{"compound": "the second intermediate in the aqueous cleavage of the Si-N bond of Si(NH2)3-NHSi(NH2)3 (a cluster model of silicon nitride) by H3PO4", "system": "3 further explicit waters, etchant at 1 mol/L, associative path; at this point: adduct", "method": "ωB97M-V/SMD//B3LYP-D4", "Si-N WBO (bond to leaving group)": 0.41, "intrinsic atomic orbital partial charge on the central silicon atom [e]": 1.73, "IAO charge on the leaving N [e]": -0.94, "Si-O WBO (newly formed bond)": 0.65}
{"compound": "the aqueous cleavage of the Hf-O bond of Hf(OH)3-OHf(OH)3 (a cluster model of HfO2) by OH⁻", "system": "4 further explicit waters, etchant at 1 mol/L, hydrolysis", "method": "PBE0-D3(BJ)/SMD//B3LYP-D4", "remark": "this method missed its lab check; the metal has fewer neighbors than in many solids, so may react far more easily than its film; the metal may hold too few waters; ωB97M-V's barriers on metals are below measured ones; forms with a further bridge, which can be much lower, were left out", "overall free-energy barrier ΔG‡ (25 °C, largest climb from the reactants or any earlier minimum) [kJ/mol]": 44.9, "log10 k (Eyring, per bond, k in s⁻¹, 25 °C, 1 M etchant)": 4.9}
{"compound": "pyrrole adsorbed on diamond(100)-(2×1), with one H on each dimer atom", "system": "coverage 0.99 × 10¹⁴ cm⁻², molecular state", "method": "r²SCAN+rVV10", "remark": "not checked against measurements", "E_slab+ads − E_slab − E_ads,free [eV]": -0.38}
{"compound": "O interstitial defect in amorphous InGaZnO4", "system": "site hosting a peroxide anion at net defect charge 0, cation–O distances 1.88 Å (Ga) and 2.07 Å (Zn) for one atom, 2.00 and 2.22 Å (both Zn) for the other", "method": "DFT-HSE06", "remark": "a learned potential made the glass; not checked against measurements, and a related check on crystals missed; one site in one model; includes a lasting rearrangement of the glass", "(0/-2) CTL above the VBM [eV]": 1.52}
{"compound": "bare Cu(100)", "system": "tetrakis(ethylmethylamido)hafnium adsorbed, 1.01 nm² cell", "method": "r²SCAN+rVV10", "remark": "crowded by its periodic images", "adsorption energy for molecular (undissociated) adsorption, negative if favorable [eV]": -2.22}
{"compound": "polar Pca2₁ phase of Hf0.5Zr0.5O2 with 3.12 cat.% Sr and compensating vacancies on 1.56% of O sites", "system": "0 GPa, Zr16Hf15SrO63 quasirandom supercell, single configuration", "method": "DFT-r2SCAN", "remark": "not checked against measurements", "unit-cell edge length a [Å]": 5.278, "b [Å]": 5.057, "unit-cell dimension along the c axis [Å]": 5.103}
{"compound": "gas-phase dissociative electron attachment e⁻ + tmeda → CH2NMe2⁻ + CH2NMe2", "system": "parent molecule: tetramethylethylenediamine", "method": "B2GP-PLYP-D3(BJ)//ωB97X-D3(BJ)", "remark": "not checked against measurements", "thermochemical threshold at 0 K [eV]": 3.26}
{"compound": "ReF6 adsorbed on hydroxylated α-Al2O3(0001) with 15.3 × 10¹⁴ bridging OH per cm²", "system": "coverage 0.73 × 10¹⁴ cm⁻², molecular state", "method": "r²SCAN+rVV10", "remark": "a bond of the surface opens", "shortest Re(adsorbate)-O(surface) bond length [Å]": 1.87, "shortest O-H···F hydrogen bond length, from surface H to acceptor F [Å]": 1.46, "largest change in Re-F bond length on adsorption [Å]": 0.152}